DFT results

1. Mg2MnGa3 [Cmcm], (110) surface: r²SCAN E_vac − EF 3.92 eV
2. Sr8AlHf7N16 [C2/m], (13-1)-oriented surface: r²SCAN surface formation energy 0.90 J/m2